First-principles data

A copper atom occupying a hafnium lattice site (Cu_Hf) in monoclinic HfO2 [P2_1/c, monoclinic] (overall spin moment 2 μB when the defect charge is -1, 1 μB when it is -2, metastable arrangement when it is -2) was studied in DD-r2SCAN (remark: the spin is unsure; such values missed their lab check), where its reorganisation energy λ for q = -1, starting at the q = -2 equilibrium geometry equals 0.97 eV, its Huang–Rhys factor in charge state -1, starting from the geometry of charge state -2 equals 21, its effective phonon energy ħΩ in charge state -1, along the -1/-2 configuration coordinate equals 38 meV, its reorganisation energy λ for q = -2, starting at the q = -1 equilibrium geometry equals 1.04 eV, its Huang–Rhys factor in charge state -2, starting from the geometry of charge state -1 equals 24 and its effective phonon energy ħΩ in charge state -2, along the -1/-2 configuration coordinate equals 37 meV.
A hydrogen interstitial defect (H_i) in beta-Si3N4 [P6_3/m, hexagonal] (overall spin moment 0 μB when the defect charge is +1, 1 μB when it is 0, metastable arrangement when it is 0) was studied in DD-r2SCAN (remark: one charge is never the lowest (negative U); such values missed their lab check), where its reorganisation energy λ for q = +1, starting at the q = 0 equilibrium geometry equals 1.98 eV, its Huang–Rhys factor in charge state +1, starting from the geometry of charge state 0 equals 31, its effective phonon energy ħΩ in charge state +1, along the +1/0 configuration coordinate equals 59 meV, its effective phonon energy ħΩ in charge state 0, along the +1/0 configuration coordinate equals 54 meV and its PL band width W(0 K) for hole capture by the 0 state equals 0.89 eV.
As on Si's site next to a vacancy of O in α-quartz SiO2 [P3221] (net spin 1 μB at charge +2 and 0 μB at charge +1, in a metastable form at charge +1) was studied in HISS (remark: it has rearranged away from the named sites; an unsure charge correction; such values missed their lab check), where its reorganisation energy λ for q = +2, starting at the q = +1 equilibrium geometry equals 1.29 eV, its Huang–Rhys factor in charge state +2, starting from the geometry of charge state +1 equals 33, its effective phonon energy ħΩ in charge state +2, along the +2/+1 configuration coordinate equals 32 meV, its reorganisation energy λ for q = +1, starting at the q = +2 equilibrium geometry equals 1.49 eV, its Huang–Rhys factor in charge state +1, starting from the geometry of charge state +2 equals 36 and its effective phonon energy ħΩ in charge state +1, along the +2/+1 configuration coordinate equals 35 meV.
Interstitial Ta in 4H-SiC [P63mc] (net spin 0 μB at charge +1 and 1 μB at charge 0) was studied in DD-r2SCAN (remark: a lower electronic state was found; such values missed their lab check), where its reorganisation energy λ for q = +1, starting at the q = 0 equilibrium geometry equals 0.58 eV, its Huang–Rhys factor in charge state +1, starting from the geometry of charge state 0 equals 22, its effective phonon energy ħΩ in charge state +1, along the +1/0 configuration coordinate equals 23 meV, its reorganisation energy λ for q = 0, starting at the q = +1 equilibrium geometry equals 0.49 eV, its Huang–Rhys factor in charge state 0, starting from the geometry of charge state +1 equals 13 and its effective phonon energy ħΩ in charge state 0, along the +1/0 configuration coordinate equals 34 meV.